Calculated properties

Crystal, Space group, System, Method, Remark, Net p spin on the atom (in its PAW sphere) [electrons]
sapphire (alumina), -, "Mg at the Al position next to Mg at the Al position (MgAl–MgAl), charge +1, spin 3/2, about C1 symmetry, nucleus: O with 2 Al at 1.83 to 1.97 Å and 2 Mg at 1.99 to 2.28 Å, with the most spin, mean of 2 alike", HSE06, the ground state is unsure, 0.581
cubic yttrium oxide, No. 206, "N at the O position next to N at the O position (NO–NO), charge +3, spin 1/2, about C1 symmetry, nucleus: N with 1 N at 1.18 Å and 3 Y at 2.42 to 2.95 Å, part of the defect and with the most spin", HSE06, -, 0.268
aluminum nitride, -, "N self-interstitial next to Ga at the Al position (N_i–Ga_Al), charge +1, spin 1, about Cs symmetry, nucleus: N with 3 Al at 1.87 to 1.91 Å and 1 Ga at 1.89 Å, 2.85 Å from the atom with the most spin, mean of 2 alike", HSE06, -, 0.021
hafnium oxide, No. 29, "O vacancy next to La at the Hf position (VO–LaHf), charge 0, spin 1/2, on the O site with 3 Hf at a mean 2.10 Å, about C1 symmetry, nucleus: O with 4 Hf at 2.04 to 2.25 Å, 5.47 Å from the atom with the most spin", HSE06, the electron may be partly the host's own, 0.006